Crystal & Case & Theory & Remark & v$_L$ along c at constant D [km s⁻¹] \\
\hline
w-AlN:B with B at 8.33% of cation sites & (0001) layer biaxially strained by +1%, one Al$_{44}$B$_4$N$_{48}$ quasirandom cell, no configurational averaging & DFT (LDA) & not checked against measurements & 10.87 \\
w-Al$_{0.83}$Sc$_{0.17}$N:Lu with Lu at 4.17% of cation sites & fully relaxed, single Al$_{38}$Sc$_8$Lu$_2$N$_{48}$ SQS & DFT-PBEsol & - & 8.83 \\
w-AlN:Sc with Sc at 16.7% of cation sites & (0001) layer biaxially strained by -3%, one Al$_{40}$Sc$_8$N$_{48}$ quasirandom cell, no configurational averaging & r²SCAN+rVV10 & not checked against measurements & 10.60 \\
wurtzite GaN with 4.17% Ca and 2.08% Ta on the cation sublattice & fully relaxed, single Ga$_{45}$Ca$_2$TaN$_{48}$ SQS & DFT (LDA) & not checked against measurements & 7.69 \\
wurtzite AlN with 12.5% Zn and 4.17% Mo on the cation sublattice & fully relaxed, single Al$_{40}$Zn$_6$Mo$_2$N$_{48}$ SQS & DFT-PBEsol & the gap is narrow, which makes responses unsure & 9.28 \\
wurtzite GaN with B on 16.7% of the cation sites & (0001) film at -3% biaxial strain, one quasi-random Ga40B8N48 cell & DFT-r2SCAN & not checked against measurements & 8.61 \\
wurtzite AlN with 8.33% Ca and 8.33% Hf on the cation sublattice & fully relaxed, single Al$_{40}$Ca$_4$Hf$_4$N$_{48}$ SQS & r²SCAN+rVV10 & - & 8.90 \\
wurtzite Al$_{0.67}$Sc$_{0.33}$N with 8.33% Zn and 8.33% Ti on the cation sublattice & fully relaxed, single Al$_{24}$Sc$_{16}$Ti$_4$Zn$_4$N$_{48}$ SQS & DFT-HSE06 & - & 7.98 \\